Computed values

Ba3BP3O12 (Ibca, orthorhombic), gap: HSE06, wavelength: 589, thickness: 500 / r²SCAN with independent particles and HSE06's gap, at long wavelengths / zero-frequency IPA refractive index n(0) 1.63 / IPA birefringence Δn(0) in the static limit 0.021